Simulation summary

SOGGA11 run on GaAl3Sb4 (Pmm2), Te substituting for Sb (next to 3 Al and 1 Ga), 1 in 16 finished: energy of substitution = 0.1 eV